First-principles data

In<sub>4</sub>Sn<sub>4</sub>Bi<sub>3</sub>Sb [P-43m] by PET-OMat-S (machine-learned potential) → cell volume per atom 34.6 Å^3/atom
CdBe<sub>3</sub>S<sub>3</sub>Se [Pmm2] by PET-OMAD-S (machine-learned potential) (remark: without LO-TO splitting) → highest-frequency Γ mode without LO–TO splitting 610 cm^-1
SrCuCrS<sub>3</sub> [P2<sub>1</sub>/m], spins 90° spiral by GGA-PBEsol → net spin moment 0.00 μ_B/atom
SnHg2ZnTe4 [R3m] by GGA-PBEsol (remark: without LO-TO splitting) → highest-frequency Γ mode without LO–TO splitting 170 cm^-1
AuInSb [I4mm] by MACE-MPA-0 (machine-learned potential) → E<sub>form</sub> 0.03 eV atom⁻¹
VSi<sub>2</sub> [Fm-3m] by r2SCAN meta-GGA → density 3.708 g/cm³, average nearest-neighbor distance ⟨d<sub>NN</sub>⟩ 2.497 angstrom, unit cell dimension a 5.768 angstrom, minimum pair distance r<sub>min</sub> around V sites 2.497 angstrom [experiment: VSi2 (C40, P6222): density = 4.62 g/cm³]
C7H5NS5 [P-1], -1% uniaxial strain along [100] by r2SCAN+D4 → electron effective mass 1.66 m_0
LaTaSbO<sub>6</sub> [P312] by CHGNet 0.3.0 (machine-learned potential) (remark: without LO-TO splitting) → highest-frequency Γ mode without LO–TO splitting 655 cm^-1
Hf<sub>8</sub>NiPd [P4/mmm], +2% uniaxial strain along [110] by r2SCAN meta-GGA → unit cell dimension a 3.200 angstrom, c lattice constant 19.68 angstrom, density 13.13 g/cm³, average nearest-neighbor distance ⟨d<sub>NN</sub>⟩ 2.902 angstrom, minimum first-shell coordination distance d<sub>min</sub> of Hf 2.738 angstrom, maximum first-shell bond length around hafnium 3.539 angstrom
Ca<sub>3</sub>Y<sub>2</sub>MoO<sub>9</sub> [P-3m1] by HSE06 hybrid DFT → E<sub>form</sub> -2.85 eV atom⁻¹
CsCl-type MnPd, +2.4% biaxial strain in the (001) plane by GGA-PBEsol (remark: not the ground state) → density 9.213 g/cm³, average nearest-neighbor distance ⟨d<sub>NN</sub>⟩ 2.666 angstrom, minimum first-shell coordination distance d<sub>min</sub> of Mn 2.666 angstrom, maximum first-shell bond length around manganese 2.666 angstrom, lattice strain Δd/d<sub>0</sub> of the (001) planes -4.059 %
Ta2Re4Mo [C2/m] by GGA-PBEsol → cell volume per atom 15.5 Å^3/atom
Mn<sub>3</sub>CdO<sub>4</sub> [Pmmm], on the lattice of Mg3CdO4 by r2SCAN meta-GGA → mean density of states in a window of roughly ±0.2 eV centred on E<sub>F</sub> 0.117 states/eV per atom, spin polarisation in the vicinity of the Fermi level 99.82 %, highest spin magnetic moment among all atomic sites 4.532 μB
ordered Ge<sub>0.3</sub>Si<sub>0.7</sub> [Cm] by PET-OMat-S (machine-learned potential) → Debye temperature Θ<sub>D</sub> from the average sound velocity 496.3 K
La2Ir4GeSi3 [P-4m2], -3.6% biaxial strain in the (001) plane by GGA-PBEsol → computed band-gap energy 0.00 eV
Fe14CoNi [I4/mmm] by MACE-MPA-0 (machine-learned potential) → cell volume per atom 11.8 Å^3/atom